r2SCAN meta-GGA gives monoclinic Mn$_3$Ga$_7$ in C2/m, monoclinic a total magnetic moment per atom of 0.3 μ_B/atom.
r2SCAN meta-GGA gives cubic WOsSi in F$\bar{4}$3m, cubic a volumetric mass density of 13.42 g/cm³, an E$_{coh}$ per atom of 7.10 eV per atom and a N(E$_F$) of 0.069 per eV per atom.
r2SCAN meta-GGA predicts that rhombohedral Zr$_8$C$_5$ in R$\bar{3}$m, rhombohedral has a shear modulus of 101 GPa and an elastic modulus of 249 GPa.
HSE06 hybrid DFT gives tetragonal Pr$_7$BiO$_8$I$_8$ in P4mm, tetragonal (remark: 4f levels left out) a calculated E$_g$ of 4.2 eV.
r²SCAN+rVV10 predicts that BaCuAu in P63/mmc has a bulk elastic modulus of 53 GPa.
r2SCAN meta-GGA gives trigonal LiZn$_8$Zr$_9$N$_{18}$ in P3m1, trigonal a bulk elastic modulus of 183 GPa.
r2SCAN meta-GGA gives tetragonal Co$_4$Al$_2$CAs in P4mm, tetragonal a shear modulus of 77 GPa and an elastic modulus of 200 GPa.
r²SCAN+rVV10 predicts that MgIn10Se10S6 in R-3m has a volume per atom of 25 A^3/atom.
r2SCAN meta-GGA gives monoclinic TaMoN$_2$ in C2/m, monoclinic a shear modulus of 174 GPa and an elastic modulus of 438 GPa.
r²SCAN+rVV10 gives Li2ThI6 in #150 a volumetric mass density of 5.03 g/cm³, a formation energy ΔE$_{cp}$ relative to the most competing phases of 24 meV atom⁻¹ and an E$_{coh}$ per atom of 3.40 eV per atom.
r²SCAN+rVV10 gives hexagonal CaCuBi in P6$_3$/mmc, hexagonal a bulk elastic modulus of 53 GPa.
DFT-LDA gives tetragonal AcNiIrGa$_2$ in P4/nmm, tetragonal a heat of formation of -0.6 eV per atom.
r²SCAN+rVV10, with faces that a learned potential relaxed and DFT didn't predicts that rhombohedral La$_5$Ni$_3$Ga$_2$Si$_3$BrF in R3m, rhombohedral has a 5 nm particle formation energy from slabs optimized with a machine learning potential rather than DFT of -1.052 eV per atom.
r²SCAN+U gives rhombohedral KPb$_2$V$_3$O$_{12}$ in R$\bar{3}$c, rhombohedral a total magnetic moment per atom of 0.0 μ_B/atom.
r2SCAN meta-GGA predicts that the orthorhombic RuSO$_4$ (2 2 1) surface in Cmcm, orthorhombic (remark: may be polar) has a specific surface energy of 0.5 J/m2.
r²SCAN+U gives orthorhombic Y$_3$Bi$_5$O$_{12}$ in P2$_1$2$_1$2$_1$, orthorhombic a calculated E$_g$^dir of 3.00 eV.
G0W0@r²SCAN (with r²SCAN's spin-orbit coupling added) predicts that KTlBr4 in I4mm has a calculated lowest direct energy gap at the G0W0 level including spin–orbit interaction of 3.49 eV and a calculated E$_g$,dir − E$_g$ (G0W0+SOC) of 0.13 eV.
r2SCAN meta-GGA gives Sc17RuTaMo2O36 in P1, no. 1 a bulk elastic modulus of 175 GPa.
HSE06 hybrid DFT gives trigonal Ca$_4$(SH)(OH)$_7$ in P3m1, trigonal a calculated E$_g$^dir of 5.19 eV.
HSE06 hybrid DFT gives rhombohedral GeSi$_3$ in R$\bar{3}$m, rhombohedral a calculated E$_g$^dir of 0.95 eV and a calculated energy gap including spin-orbit interaction of 0.92 eV.
r2SCAN meta-GGA gives Ta3Co2Au2 in I4/mmm a heat of formation of -0.1 eV per atom.
r²SCANh gives triclinic Y$_4$Ta$_{12}$O$_{35}$Se in P1, triclinic (no spin) a volumetric mass density of 8.08 g/cm³.
RPBE gives the (0001) surface of TbNb4S8 in P63/mmc a RPBE molecular adsorption energy of CO$_2$ of -1.01 eV.
r2SCAN meta-GGA predicts that monoclinic Zr$_2$Nb$_2$C$_3$ in C2/m, monoclinic has a shear modulus of 140 GPa and an elastic modulus of 343 GPa.